Computed values

HISS predicts that nitrogen substituting for oxygen adjacent to nitrogen substituting for oxygen in monoclinic HfO2 (space group P21/c) (on the O site with 3 Hf neighbours at a mean 2.08 Å and the O site with 3 Hf neighbours at a mean 2.08 Å, net spin 1 μB at charge +1 and 0 μB at charge 0) (remark: it has rearranged away from the named sites; one charge is never the lowest (negative U); the host also self-traps holes; such values missed their lab check) has a photon energy of vertical emission on hole capture at charge 0, if radiative of 1.98 eV and a Franck-Condon photoionization energy for hole release from charge +1 of 4.87 eV.

DD-r²SCAN gives interstitial sodium adjacent to substitutional carbon in diamond cubic Si (net spin 1 μB at charge 0 and 0 μB at charge -1) (remark: one charge is never the lowest (negative U); the pair isn't bound at some charges; such values missed their lab check) a vertical transition energy for radiative electron capture, initial charge state 0 of 0.19 eV, a vertical optical transition energy for electron ionization at q = -1 of 0.56 eV, a photon energy of vertical emission on hole capture at charge -1, if radiative of 0.59 eV and a Franck-Condon photoionization energy for hole release from charge 0 of 0.96 eV.

r2SCAN predicts that a missing arsenic atom adjacent to tellurium substituting for arsenic in zinc-blende AsGa (net spin 0 μB at charge +2 and 1 μB at charge +1) (remark: one charge is never the lowest (negative U); such energies were too low in their lab check) has a vertical transition energy for radiative electron capture, initial charge state +2 of 0.12 eV and a Franck-Condon photoionization energy for hole release from charge +2 of 0.84 eV.

DD-r²SCAN predicts that Zn on Ga's site in β-Ga2O3 (space group C2/m) (on the Ga site with 4 O neighbours at a mean 1.84 Å, net spin 2 μB at charge +1 and 1 μB at charge 0, in a metastable form at charge 0) (remark: such values missed their lab check) has a vertical transition energy for radiative electron capture, initial charge state +1 of 2.67 eV and a vertical optical transition energy for electron ionization at q = 0 of 5.30 eV.

DD-r²SCAN gives manganese substituting for yttrium in cubic O3Y2 (space group Ia-3) (on the Y site with 6 O neighbours at a mean 2.28 Å, net spin 4 μB at charge 0 and 5 μB at charge -1) (remark: the host also self-traps holes; such values missed their lab check) a photon energy of vertical emission on hole capture at charge -1, if radiative of 1.48 eV and a Franck-Condon photoionization energy for hole release from charge 0 of 5.12 eV.

HISS gives interstitial hydrogen adjacent to a missing carbon atom in 4H-CSi (on the quasi-cubic site of C, net spin 1 μB at charge 0 and 0 μB at charge -1) (remark: such values missed their lab check) a vertical transition energy for radiative electron capture, initial charge state 0 of 0.17 eV, a vertical optical transition energy for electron ionization at q = -1 of 1.36 eV, a photon energy of vertical emission on hole capture at charge -1, if radiative of 2.32 eV and a Franck-Condon photoionization energy for hole release from charge 0 of 3.51 eV.

DD-r²SCAN gives Mn on Ti's site in rutile TiO2 (space group P42/mnm) (net spin 4 μB at charge +1 and 3 μB at charge 0) (remark: the same atoms are lower as another defect; depends on the cell's size; such values missed their lab check) a vertical transition energy for radiative electron capture, initial charge state +1 of 1.96 eV.

DD-r²SCAN predicts that interstitial hydrogen adjacent to tantalum substituting for hafnium in HfO4Zr (space group Pc) (net spin 1 μB at charge +1 and 0 μB at charge 0, in a metastable form at charge +1) (remark: one charge is never the lowest (negative U); a lower electronic state was found; the host also self-traps holes; such values missed their lab check) has a photon energy of vertical emission on hole capture at charge 0, if radiative of 0.93 eV.

HSE06 gives magnesium substituting for gallium adjacent to cadmium substituting for gallium in alpha-GaN (net spin 2 μB at charge 0 and 1 μB at charge -1) (remark: such energies were too low in their lab check) a vertical transition energy for radiative electron capture, initial charge state 0 of 2.48 eV and a Franck-Condon photoionization energy for hole release from charge 0 of 0.74 eV.

r2SCAN predicts that interstitial tungsten in α-Al2O3 (space group R-3c) (net spin 1 μB at charge +3 and 2 μB at charge +2, in a metastable form at charge +3) (remark: one charge is never the lowest (negative U); the same atoms are lower as another defect; such energies were too low in their lab check) has a vertical transition energy for radiative electron capture, initial charge state +3 of 3.68 eV, a vertical optical transition energy for electron ionization at q = +2 of 5.88 eV, a photon energy of vertical emission on hole capture at charge +2, if radiative of 1.27 eV and a Franck-Condon photoionization energy for hole release from charge +3 of 3.47 eV.

r2SCAN gives Mg on C's site in C (space group Fd-3m) (net spin 2 μB at charge 0 and 1 μB at charge -1) (remark: such energies were too low in their lab check) a vertical transition energy for radiative electron capture, initial charge state 0 of 2.61 eV, a vertical optical transition energy for electron ionization at q = -1 of 2.72 eV, a photon energy of vertical emission on hole capture at charge -1, if radiative of 1.64 eV and a Franck-Condon photoionization energy for hole release from charge 0 of 1.74 eV.

DD-r²SCAN gives a missing boron atom in h-BN (space group P63/mmc) (net spin 1 μB at charge -2 and 0 μB at charge -3, in a metastable form at charge -3) (remark: an unsure charge correction; such values missed their lab check) a vertical transition energy for radiative electron capture, initial charge state -2 of 0.58 eV, a vertical optical transition energy for electron ionization at q = -3 of 1.79 eV, a photon energy of vertical emission on hole capture at charge -3, if radiative of 4.95 eV and a Franck-Condon photoionization energy for hole release from charge -2 of 6.15 eV.

DD-r²SCAN gives interstitial nitrogen in monoclinic O2Zr (space group P21/c) (net spin 1 μB at charge +4 and 0 μB at charge +3, in a metastable form at charge +3) (remark: one charge is never the lowest (negative U); such values missed their lab check) a vertical transition energy for radiative electron capture, initial charge state +4 of 2.92 eV.

HISS gives a missing nitrogen atom adjacent to hafnium substituting for silicon in beta-N4Si3 (on the N site with 3 Si neighbours at a mean 1.74 Å, net spin 0 μB at charge -1 and 1 μB at charge -2, in a metastable form at charge -1) (remark: such values missed their lab check) a vertical transition energy for radiative electron capture, initial charge state -1 of 0.76 eV, a vertical optical transition energy for electron ionization at q = -2 of 2.12 eV, a photon energy of vertical emission on hole capture at charge -2, if radiative of 4.51 eV and a Franck-Condon photoionization energy for hole release from charge -1 of 5.86 eV.

HISS predicts that an aluminum-on-nitrogen antisite defect in wurtzite AlN (net spin 0 μB at charge +4 and 1 μB at charge +3) (remark: the same atoms are lower as another defect; one charge is never the lowest (negative U); an unsure charge correction; such values missed their lab check) has a vertical transition energy for radiative electron capture, initial charge state +4 of 2.28 eV, a vertical optical transition energy for electron ionization at q = +3 of 5.13 eV, a photon energy of vertical emission on hole capture at charge +3, if radiative of 1.49 eV and a Franck-Condon photoionization energy for hole release from charge +4 of 4.34 eV.

DD-r²SCAN gives technetium substituting for silicon in alpha-quartz O2Si (space group P3221) (net spin 4 μB at charge -1 and 3 μB at charge -2) (remark: such values missed their lab check) a vertical transition energy for radiative electron capture, initial charge state -1 of 0.43 eV, a vertical optical transition energy for electron ionization at q = -2 of 2.65 eV, a photon energy of vertical emission on hole capture at charge -2, if radiative of 7.93 eV and a Franck-Condon photoionization energy for hole release from charge -1 of 10.15 eV.

HSE06 predicts that Sb on La's site in hexagonal La2O3 (space group P-3m1) (net spin 1 μB at charge -1 and 0 μB at charge -2, in a metastable form at charge -1) (remark: one charge is never the lowest (negative U); such energies were too low in their lab check) has a vertical transition energy for radiative electron capture, initial charge state -1 of 0.95 eV and a vertical optical transition energy for electron ionization at q = -2 of 3.02 eV.